Calculated properties

According to harmonic transition-state theory on rev-vdW-DF2, the reaction SiH3OC(CH3)(CHC(CH3)(O))* → acac* + SiH3* on Si-terminated IrSi(011) (axes b < a < c) (acac: acetylacetonate) (remark: this method missed its lab check on barriers; a lower, chelated state may have been missed; the path may rise further; it probably has a faster way to split; only an estimate, as no saddle converged; further bonds break past the saddle) has a base-10 logarithm of the forward reaction rate constant in s⁻¹ at 200 °C of 2.9, a base-10 logarithm of the forward reaction rate constant in s⁻¹ at 300 °C of 4.8 and a base-10 logarithm of the forward reaction rate constant in s⁻¹ at 400 °C of 6.1.

At the r²SCAN level, an In atom (bonded to 5 O; 3.79 Å from the defect) at an O vacancy holding one H (charge -1; as H on metal; the missing O was bonded to 1 Ga and 2 Zn; nearest metals Zn at 1.8 Å, Zn at 2.5 Å, Ga at 2.7 Å, Zn at 3.4 Å and Ga at 3.8 Å) in InGaZnO4 in a low-density amorphous state at 5.53 g/cm³ (remark: not checked against measurements; a learned potential made the glass; metals trap two of the electrons, and in HSE06 such forms are almost never as stable as charge +1; without the cell's charged background, about 0.2 eV higher per unit of positive charge; with the core hole its sign may differ) shows an initial-state contribution to the In 1s binding energy shift from the average over In atoms in the defect-free film of -0.15 eV and an In 1s binding energy shift without final-state effects, relative to the same atom in the absence of the defect of -0.06 eV.